Calculated properties

crystal & space group & method & result \\
\hline
Gd2V2O7 & P-1 & r2SCAN+U & number of electrons in occupied 5d states per Gd atom 1.1; occupied Gd 5d band centre relative to the VBM -4.96 eV; number of electrons in occupied 4f states per Gd atom 7.1; occupied Gd 4f band centre relative to the VBM -4.64 eV; number of electrons in occupied 3d states per V atom 3.0; occupied V 3d band centre relative to the VBM -4.17 eV \\
Zr2Pd9Te & P4/mmm & r2SCAN & number of electrons in occupied 4d states per Zr atom 2.7; E$_F$-referenced center of mass of the occupied Zr 4d partial DOS -3.25 eV; number of electrons in occupied 4d states per Pd atom 9.3; E$_F$-referenced center of mass of the occupied Pd 4d partial DOS -3.04 eV; number of electrons in occupied 5s states per Te atom 1.8; E$_F$-referenced center of mass of the occupied Te 5s partial DOS -12.15 eV \\
RuCaSb & P4/nmm & r2SCAN & number of electrons in occupied 4d states per Ru atom 7.8; E$_F$-referenced center of mass of the occupied Ru 4d partial DOS -2.22 eV; number of electrons in occupied 5s states per Sb atom 1.6; E$_F$-referenced center of mass of the occupied Sb 5s partial DOS -10.27 eV; number of electrons in occupied 5p states per Sb atom 3.9; E$_F$-referenced center of mass of the occupied Sb 5p partial DOS -3.73 eV \\
ZnNaRbS$_2$ & C2/c & r2SCAN+rVV10 & number of electrons in occupied 4p states per Rb atom 6.0; occupied Rb 4p band centre relative to the VBM -10.56 eV; number of electrons in occupied 3d states per Zn atom 10; occupied Zn 3d band centre relative to the VBM -5.67 eV; number of electrons in occupied 3p states per S atom 5.3; occupied S 3p band centre relative to the VBM -1.45 eV \\
CuPd$_3$Mg$_2$ & P4/mmm & r2SCAN & number of electrons in occupied 4d states per Pd atom 9.6; E$_F$-referenced center of mass of the occupied Pd 4d partial DOS -3.18 eV; number of electrons in occupied 3d states per Cu atom 9.8; E$_F$-referenced center of mass of the occupied Cu 3d partial DOS -2.20 eV \\
Bi$_2$Sr$_2$Ra & P$\bar{3}$m1 & r2SCAN+rVV10 & number of electrons in occupied 6s states per Bi atom 1.8; occupied Bi 6s band centre relative to the VBM -9.22 eV; number of electrons in occupied 6p states per Bi atom 5.0; occupied Bi 6p band centre relative to the VBM -0.67 eV \\
Zr$_4$Hf$_3$ & P6$_3$/m & r2SCAN & number of electrons in occupied 5d states per Hf atom 3.0; E$_F$-referenced center of mass of the occupied Hf 5d partial DOS -1.69 eV; number of electrons in occupied 4d states per Zr atom 3.1; E$_F$-referenced center of mass of the occupied Zr 4d partial DOS -1.61 eV \\
AuRh$_6$Sc$_5$ & Immm & r2SCAN & number of electrons in occupied 3d states per Sc atom 1.8; E$_F$-referenced center of mass of the occupied Sc 3d partial DOS -2.52 eV; number of electrons in occupied 4d states per Rh atom 8.5; E$_F$-referenced center of mass of the occupied Rh 4d partial DOS -2.45 eV; number of electrons in occupied 5d states per Au atom 9.6; E$_F$-referenced center of mass of the occupied Au 5d partial DOS -4.66 eV \\
Pd$_3$ScSr$_2$Sb$_4$ & P$\bar{4}$m2 & r2SCAN & number of electrons in occupied 5p states per Sb atom 3.9; E$_F$-referenced center of mass of the occupied Sb 5p partial DOS -3.00 eV \\
In$_3$NiY$_3$Ge$_2$ & P$\bar{6}$2m & r2SCAN & number of electrons in occupied 4d states per Y atom 2.1; E$_F$-referenced center of mass of the occupied Y 4d partial DOS -2.56 eV; number of electrons in occupied 3d states per Ni atom 8.9; E$_F$-referenced center of mass of the occupied Ni 3d partial DOS -2.05 eV; number of electrons in occupied 5s states per In atom 1.1; E$_F$-referenced center of mass of the occupied In 5s partial DOS -6.36 eV \\
MnLi$_2$Ge$_3$O$_8$ & R$\bar{3}$m & r2SCAN+U & number of electrons in occupied 3d states per Mn atom 5.2; occupied Mn 3d band centre relative to the VBM -2.45 eV; number of electrons in occupied 4s states per Ge atom 0.6; occupied Ge 4s band centre relative to the VBM -9.13 eV; number of electrons in occupied 4p states per Ge atom 0.9; occupied Ge 4p band centre relative to the VBM -6.17 eV \\
HfTl$_2$I$_4$Cl$_2$ & C2/m & r2SCAN+rVV10 & number of electrons in occupied 3p states per Cl atom 5.4; occupied Cl 3p band centre relative to the VBM -2.69 eV \\
C$_4$H$_{12}$O$_3$Si & P2$_1$/c & r2SCAN+rVV10 & number of electrons in occupied 1s states per H atom 0.7; occupied H 1s band centre relative to the VBM -5.27 eV; number of electrons in occupied 3p states per Si atom 1.9; occupied Si 3p band centre relative to the VBM -3.54 eV; number of electrons in occupied 2p states per C atom 3.2; occupied C 2p band centre relative to the VBM -3.71 eV \\
BaMgGaGe2 & I-4m2 & r2SCAN & number of electrons in occupied 5p states per Ba atom 6.0; E$_F$-referenced center of mass of the occupied Ba 5p partial DOS -13.70 eV; number of electrons in occupied 4s states per Ga atom 1.2; E$_F$-referenced center of mass of the occupied Ga 4s partial DOS -6.59 eV; number of electrons in occupied 4p states per Ga atom 2.3; E$_F$-referenced center of mass of the occupied Ga 4p partial DOS -3.70 eV \\
SnZr$_6$Te & Pm$\bar{3}$ & r2SCAN & number of electrons in occupied 4d states per Zr atom 3.2; E$_F$-referenced center of mass of the occupied Zr 4d partial DOS -1.46 eV; number of electrons in occupied 5s states per Sn atom 1.3; E$_F$-referenced center of mass of the occupied Sn 5s partial DOS -8.19 eV; number of electrons in occupied 5p states per Sn atom 3.0; E$_F$-referenced center of mass of the occupied Sn 5p partial DOS -2.95 eV \\
ReLa$_6$O$_{12}$ & R$\bar{3}$ & r2SCAN & number of electrons in occupied 5d states per La atom 1.1; occupied La 5d band centre relative to the VBM -3.92 eV; number of electrons in occupied 4f states per La atom 0.2; occupied La 4f band centre relative to the VBM -2.98 eV; number of electrons in occupied 5d states per Re atom 4.0; occupied Re 5d band centre relative to the VBM -5.87 eV \\
MnRbTe$_2$ & I$\bar{4}$m2 & r2SCAN+rVV10 & number of electrons in occupied 5p states per Te atom 4.9; E$_F$-referenced center of mass of the occupied Te 5p partial DOS -1.86 eV \\
InZr$_2$ScB & P4/mmm & r2SCAN & number of electrons in occupied 5p states per In atom 2.7; E$_F$-referenced center of mass of the occupied In 5p partial DOS -1.77 eV; number of electrons in occupied 2p states per B atom 2.6; E$_F$-referenced center of mass of the occupied B 2p partial DOS -2.08 eV \\
NH$_4$BPO$_4$F & P2$_1$3 & r2SCAN & number of electrons in occupied 2p states per N atom 4.2; occupied N 2p band centre relative to the VBM -6.57 eV; number of electrons in occupied 1s states per H atom 0.4; occupied H 1s band centre relative to the VBM -6.59 eV; number of electrons in occupied 2p states per B atom 1.0; occupied B 2p band centre relative to the VBM -6.01 eV \\
La2Zr3Ge4 & P21/c & r2SCAN & number of electrons in occupied 4s states per Ge atom 1.3; E$_F$-referenced center of mass of the occupied Ge 4s partial DOS -8.38 eV; number of electrons in occupied 4p states per Ge atom 3.0; E$_F$-referenced center of mass of the occupied Ge 4p partial DOS -2.32 eV \\
GaPdScY & Amm2 & r2SCAN & number of electrons in occupied 4d states per Y atom 2.0; E$_F$-referenced center of mass of the occupied Y 4d partial DOS -1.98 eV; number of electrons in occupied 3d states per Sc atom 1.7; E$_F$-referenced center of mass of the occupied Sc 3d partial DOS -1.59 eV; number of electrons in occupied 4d states per Pd atom 9.2; E$_F$-referenced center of mass of the occupied Pd 4d partial DOS -3.47 eV \\
(NH4)2TiF5 & Pnma & r2SCAN+U+rVV10 & number of electrons in occupied 2p states per N atom 4.2; occupied N 2p band centre relative to the VBM -9.87 eV; number of electrons in occupied 1s states per H atom 0.4; occupied H 1s band centre relative to the VBM -9.90 eV; number of electrons in occupied 3d states per Ti atom 2.0; occupied Ti 3d band centre relative to the VBM -3.62 eV \\
Fe$_8$ZrY$_3$ & R3m & r2SCAN & number of electrons in occupied 4d states per Y atom 2.4; E$_F$-referenced center of mass of the occupied Y 4d partial DOS -1.77 eV; number of electrons in occupied 4d states per Zr atom 3.1; E$_F$-referenced center of mass of the occupied Zr 4d partial DOS -1.81 eV; number of electrons in occupied 3d states per Fe atom 6.8; E$_F$-referenced center of mass of the occupied Fe 3d partial DOS -2.05 eV \\
GaNi$_6$La$_{12}$ & Im$\bar{3}$ & r2SCAN & number of electrons in occupied 5d states per La atom 2.3; E$_F$-referenced center of mass of the occupied La 5d partial DOS -1.63 eV; number of electrons in occupied 4f states per La atom 0.2; E$_F$-referenced center of mass of the occupied La 4f partial DOS -1.45 eV; number of electrons in occupied 3d states per Ni atom 8.8; E$_F$-referenced center of mass of the occupied Ni 3d partial DOS -2.15 eV \\
Ga$_8$Cu$_4$Yb & I4/mmm & r2SCAN & number of electrons in occupied 5d states per Yb atom 2.3; E$_F$-referenced center of mass of the occupied Yb 5d partial DOS -3.99 eV; number of electrons in occupied 4f states per Yb atom 13.7; E$_F$-referenced center of mass of the occupied Yb 4f partial DOS -0.55 eV; number of electrons in occupied 3d states per Cu atom 9.7; E$_F$-referenced center of mass of the occupied Cu 3d partial DOS -3.94 eV \\
Fe$_2$Mg$_3$Y$_2$ & Cmmm & r2SCAN & number of electrons in occupied 4d states per Y atom 2.5; E$_F$-referenced center of mass of the occupied Y 4d partial DOS -1.65 eV; number of electrons in occupied 3d states per Fe atom 6.8; E$_F$-referenced center of mass of the occupied Fe 3d partial DOS -2.36 eV \\
BiAu$_2$Pd$_5$ & I4/mmm & r2SCAN & number of electrons in occupied 6p states per Bi atom 3.0; E$_F$-referenced center of mass of the occupied Bi 6p partial DOS -4.62 eV \\
AlIrNiHf & F$\bar{4}$3m & r2SCAN & number of electrons in occupied 5d states per Hf atom 3.1; E$_F$-referenced center of mass of the occupied Hf 5d partial DOS -3.50 eV; number of electrons in occupied 3d states per Ni atom 8.8; E$_F$-referenced center of mass of the occupied Ni 3d partial DOS -2.57 eV; number of electrons in occupied 5d states per Ir atom 8.0; E$_F$-referenced center of mass of the occupied Ir 5d partial DOS -3.62 eV \\
PtPd$_3$Ge & C2/m & r2SCAN & number of electrons in occupied 4d states per Pd atom 9.3; E$_F$-referenced center of mass of the occupied Pd 4d partial DOS -2.76 eV; number of electrons in occupied 5d states per Pt atom 9.0; E$_F$-referenced center of mass of the occupied Pt 5d partial DOS -3.32 eV; number of electrons in occupied 4s states per Ge atom 1.4; E$_F$-referenced center of mass of the occupied Ge 4s partial DOS -9.70 eV \\
PdRh2Te2 & Ibam & r2SCAN & number of electrons in occupied 4d states per Pd atom 9.2; E$_F$-referenced center of mass of the occupied Pd 4d partial DOS -3.35 eV; number of electrons in occupied 4d states per Rh atom 8.4; E$_F$-referenced center of mass of the occupied Rh 4d partial DOS -2.32 eV; number of electrons in occupied 5s states per Te atom 1.7; E$_F$-referenced center of mass of the occupied Te 5s partial DOS -12.55 eV \\
Cu$_3$MnCa$_2$As$_4$ & P$\bar{4}$m2 & r2SCAN & number of electrons in occupied 3d states per Mn atom 5.6; E$_F$-referenced center of mass of the occupied Mn 3d partial DOS -3.38 eV; number of electrons in occupied 3d states per Cu atom 9.7; E$_F$-referenced center of mass of the occupied Cu 3d partial DOS -3.49 eV; number of electrons in occupied 4s states per As atom 1.8; E$_F$-referenced center of mass of the occupied As 4s partial DOS -11.54 eV \\
Sn$_3$Ni$_{12}$Mn & P4/mmm & r2SCAN & number of electrons in occupied 5p states per Sn atom 3.0; E$_F$-referenced center of mass of the occupied Sn 5p partial DOS -4.58 eV \\